Computed values

Zr2Ti2MoC4 (#8); AM05; near-Fermi-level density of states (DOS, window half-width ≈ 0.4 eV): 0.460 states/eV per atom
CoNi3GeSi3 (#25), Ag_Ni (10-fold site), 1 out of 12; PBEsol; near-Fermi-level density of states (DOS, window half-width ≈ 0.4 eV): 0.234 states/eV per atom
Ti5Nb3CN7 (Cm), Mo substituting for Nb (site 2 of 2), 1 in 6; r2SCAN+SOC; near-Fermi-level density of states (DOS, window half-width ≈ 0.4 eV): 0.391 states/eV per atom
Ti3WRu4 (#166), neutral Ru_Ti (site 2 of 2), supercell size: 32 atoms; r2SCAN+SOC; near-Fermi-level density of states (DOS, window half-width ≈ 0.4 eV): 0.611 states/eV per atom
La2Pt3PdSn2 (#156); HSE12; near-Fermi-level density of states (DOS, window half-width ≈ 0.4 eV): 0.450 states/eV per atom
Co2AgCu3 (#156), Ni_Cu (next to 3 Ag and 9 Cu), 16.7% Ni-doped; PBEsol; near-Fermi-level density of states (DOS, window half-width ≈ 0.4 eV): 0.685 states/eV per atom; spin polarization P close to the Fermi level: -38.01 %; net μ_spin per cell: 6.538 μ_B; maximum atom-resolved spin moment: 1.680 μ_B
Zr3InN2 (P63/mmc); r²SCAN; near-Fermi-level density of states (DOS, window half-width ≈ 0.4 eV): 0.470 states/eV per atom
Cs2TaBrI5 (#107); optB88-vdW; near-Fermi-level density of states (DOS, window half-width ≈ 0.4 eV): 0.773 states/eV per atom
Y3RhGa3Si2 (#157); r²SCAN; near-Fermi-level density of states (DOS, window half-width ≈ 0.4 eV): 0.286 states/eV per atom
Sr3InO (#221), Si_In, 1 out of 7; HSE06 (remark: doubtful: the average over energy may be far from the value at the Fermi level itself, and can even change the other way); near-Fermi-level density of states (DOS, window half-width ≈ 0.4 eV): 0.497 states/eV per atom
Zr2PdNiCu2In2 (P-4m2), Li substituting for Cu (site 2 of 2), 1 in 8; r²SCAN; near-Fermi-level density of states (DOS, window half-width ≈ 0.4 eV): 0.396 states/eV per atom
Hf2GaC (#160), neutral Hf_Ga, supercell size: 28 atoms; LDA; near-Fermi-level density of states (DOS, window half-width ≈ 0.4 eV): 0.470 states/eV per atom
ScTiPd6 (#123), neutral V_Pd (next to 8 Pd and 4 Ti), supercell size: 32 atoms; optB88-vdW (remark: doubtful); near-Fermi-level density of states (DOS, window half-width ≈ 0.4 eV): 0.461 states/eV per atom
ScZr2As (#63), Sb_As, 1 out of 6; MS1; near-Fermi-level density of states (DOS, window half-width ≈ 0.4 eV): 0.830 states/eV per atom
Y2IrPd3Ga4 (#115), Pt_Ir, 1 out of 4; r2SCAN+SOC; near-Fermi-level density of states (DOS, window half-width ≈ 0.4 eV): 0.511 states/eV per atom
PtCu2Al (C2/m), neutral Cu-on-Pt antisite, 36-atom cell; HSE03; near-Fermi-level density of states (DOS, window half-width ≈ 0.4 eV): 0.252 states/eV per atom
SrNiSn3 (I4mm); r²SCAN; near-Fermi-level density of states (DOS, window half-width ≈ 0.4 eV): 0.336 states/eV per atom
Sr3Al2Si2 (#71), Sn_Si, 5.56% Sn-doped; r²SCAN; near-Fermi-level density of states (DOS, window half-width ≈ 0.4 eV): 0.285 states/eV per atom
BaGa3Si (#107), neutral V_Ga (5-fold site), supercell size: 45 atoms; PBEsol; near-Fermi-level density of states (DOS, window half-width ≈ 0.4 eV): 0.286 states/eV per atom
Ca2Pt4ZnSi3 (#115), neutral V_Pt (site 2 of 3), supercell size: 40 atoms; HSE03; near-Fermi-level density of states (DOS, window half-width ≈ 0.4 eV): 0.416 states/eV per atom
TaRuB (#51); r2SCAN+SOC; near-Fermi-level density of states (DOS, window half-width ≈ 0.4 eV): 0.489 states/eV per atom
TaW3S4Se4 (#8), Sb_Se (site 1 of 4), 25% Sb-doped; HSE06+D3(BJ); near-Fermi-level density of states (DOS, window half-width ≈ 0.4 eV): 0.144 states/eV per atom
Ti5S4 (#87), Cl_S, 1 out of 12; LDA; near-Fermi-level density of states (DOS, window half-width ≈ 0.4 eV): 0.729 states/eV per atom
L11 PtCu (#166); rVV10; near-Fermi-level density of states (DOS, window half-width ≈ 0.4 eV): 0.587 states/eV per atom
Mg3Cu2Zn2P4 (#164), C_P (3-fold site), 1 out of 12; r²SCAN; near-Fermi-level density of states (DOS, window half-width ≈ 0.4 eV): 0.092 states/eV per atom
Ti5O9 (#2); r2SCAN+D3(BJ)-ATM; near-Fermi-level density of states (DOS, window half-width ≈ 0.4 eV): 0.415 states/eV per atom; spin polarization P close to the Fermi level: 58.70 %; maximum atom-resolved spin moment: 0.452 μ_B
Mn2Ni5Si (#55), Mo_Mn, 1 out of 8; PBEsol; near-Fermi-level density of states (DOS, window half-width ≈ 0.4 eV): 0.732 states/eV per atom; spin polarization P close to the Fermi level: -16.34 %; net μ_spin per cell: 34.2 μ_B; maximum atom-resolved spin moment: 3.332 μ_B
Mn2Fe2Ni2Pd (Imm2); PBEsol (remark: doubtful); near-Fermi-level density of states (DOS, window half-width ≈ 0.4 eV): 1.290 states/eV per atom; spin polarization P close to the Fermi level: -13.53 %; maximum atom-resolved spin moment: 1.968 μ_B; alloy formation enthalpy from the Imm2 parent compounds Mn2Fe2Pd3 and Mn2Fe2Ni3: 13.64 meV per atom
Ca2Ir2InSn3 (Cm), neutral Sn interstitial, 32-atom cell; HSE12; near-Fermi-level density of states (DOS, window half-width ≈ 0.4 eV): 0.261 states/eV per atom
ScHfZr2N (#10), Ti_Zr, 1 out of 12; mBEEF; near-Fermi-level density of states (DOS, window half-width ≈ 0.4 eV): 0.879 states/eV per atom
BaFeO3 (#221), Eu_Ba, 1 out of 7; HSE06; near-Fermi-level density of states (DOS, window half-width ≈ 0.4 eV): 0.085 states/eV per atom; spin polarization P close to the Fermi level: 99.95 %; net μ_spin per cell: 35 μ_B; maximum atom-resolved spin moment: 6.024 μ_B
La8Sn5Te (I-4); r2SCAN+SOC; near-Fermi-level density of states (DOS, window half-width ≈ 0.4 eV): 0.755 states/eV per atom